InRbPo [Cmcm, No. 63], (001) surface, 8.3-Å-thick slab; PET-MAD-S 1.6 (machine-learned potential); γ_surf: 0.34 J/m2
Hf5Ru4In [P4/mmm], (110) surface, 6.7 Å film; r²SCAN; γ_surf: 2.17 J/m2
LaGa2Si2 [P-3m1], (10-11) surface, 13.0 Å film; LDA (remark: doubtful: it includes the strain energy of another functional's geometry); γ_surf: 0.97 J/m2
SnPbCa2O6 [P21/c, No. 14], (010) surface, 11.6-Å-thick slab; LDA (remark: doubtful: it includes the strain energy of another functional's geometry); γ_surf: 1.41 J/m2
Ag2RuSc3 [P4/mmm, No. 123], (110) surface, 9.2-Å-thick slab; PBEsol; γ_surf: 1.49 J/m2
Cu2HfP2 [P-3m1], (0001) surface, 12.1 Å film; vdW-DF2 (remark: doubtful: it includes the strain energy of another functional's geometry); γ_surf: 0.67 J/m2
Ru2Y4Mg3 [P2/m, No. 10], (110) surface, 3.4-Å-thick slab; r²SCAN; γ_surf: 1.11 J/m2
Ni2CuAl [Pmmm], (110) surface, 6.2 Å film; r²SCAN; γ_surf: 1.83 J/m2
Zn5NbHf4 [P4/mmm, No. 123], (101) surface, 9.8-Å-thick slab; HSE06 (remark: doubtful: it includes the strain energy of another functional's geometry); γ_surf: 1.99 J/m2
silver antimony disulfide [P4mm, No. 99], (100) surface, 11.0-Å-thick slab; MACE-MPA-0 (machine-learned potential); γ_surf: 0.05 J/m2
V3W3Mo [P-1], (001) surface, 12.1 Å film; LDA (remark: doubtful: it includes the strain energy of another functional's geometry); γ_surf: 4.01 J/m2
CoAuIn2Sb2 [R-3m, No. 166], (11-20) surface, 6.7-Å-thick slab; PET-OMat-S (machine-learned potential); γ_surf: 0.58 J/m2
Ga2Ir2La [P4/nmm, No. 129], (100) surface, 4.3-Å-thick slab; r²SCAN; γ_surf: 1.35 J/m2
Ga2In3P2Sb3 [R3m, No. 160], (11-20) surface, 6.5-Å-thick slab; r2SCAN+D4; γ_surf: 0.57 J/m2
GaCuLa [P-62m, No. 189], (10-10) surface, 6.1-Å-thick slab; BEEF-vdW (remark: doubtful: it includes the strain energy of another functional's geometry); γ_surf: 1.05 J/m2
Al3GaN3As [P3m1, No. 156], (11-20) surface, 6.5-Å-thick slab; r²SCAN; γ_surf: 0.71 J/m2
Ga2MgGeN4 [I-42m, No. 121], (100) surface, 4.6-Å-thick slab; PBEsol+D3 (remark: doubtful: it includes the strain energy of another functional's geometry); γ_surf: 3.34 J/m2
InZn2Au2 [P4/mbm, No. 127], (100) surface, 11.7-Å-thick slab; HISS+SOC (remark: doubtful: it includes the strain energy of another functional's geometry); γ_surf: 0.82 J/m2
TiGeN2O [Cc, No. 9], (010) surface, 9.0-Å-thick slab; HSE06; γ_surf: 1.47 J/m2
AuV8 [I4/mmm, No. 139], (110) surface, 12.5-Å-thick slab; PET-OMAD-S (machine-learned potential); γ_surf: 2.93 J/m2
SrPt2Si [P6222], (11-20) surface, 10.3 Å film; HSE06 (remark: doubtful: it includes the strain energy of another functional's geometry); γ_surf: 1.34 J/m2
magnesium telluride [P42/mnm, No. 136], (100) surface, 11.6-Å-thick slab; HSE06; γ_surf: 0.21 J/m2
BaSO4 [Pnma], (001) surface, 7.1 Å film; r2SCAN+D3(BJ); γ_surf: 0.51 J/m2
Hf5VRu4 [P4/mmm], (101) surface, 12.6 Å film; N12 (remark: not the ground state; doubtful: it includes the strain energy of another functional's geometry); γ_surf: 2.93 J/m2
TaNi2Al [Fm-3m], (110) surface, 12.6 Å film; PBEsol; γ_surf: 2.27 J/m2
LaBa3O4 [C2/m, No. 12], (010) surface, 9.4-Å-thick slab; BEEF-vdW (remark: doubtful: it includes the strain energy of another functional's geometry); γ_surf: 0.72 J/m2
GaScY [P4/nmm, No. 129], (100) surface, 6.4-Å-thick slab; LDA (remark: doubtful: it includes the strain energy of another functional's geometry); γ_surf: 1.41 J/m2
TaW2Mo2 [R-3m], (10-11) surface, 11.2 Å film; PBEsol; γ_surf: 3.92 J/m2
PdCo5 [P-3m1, No. 164], (11-20) surface, 7.6-Å-thick slab; PET-OMat-S (machine-learned potential); γ_surf: 2.05 J/m2
ZnTiO3 [Cmc21], (010) surface, 13.7 Å film; r2SCAN+rVV10; γ_surf: 0.83 J/m2
GeSi3C3Sn [Amm2, No. 38], (010) surface, 10.3-Å-thick slab; HSE06 (remark: doubtful: it includes the strain energy of another functional's geometry); γ_surf: 1.60 J/m2
PtBaSi3 [I4mm, No. 107], (100) surface, 6.6-Å-thick slab; PBEsol; γ_surf: 1.02 J/m2